HfTe in P-6m2; HSE; N(E) within ~0.2 eV of EF 0.070 states/eV per atom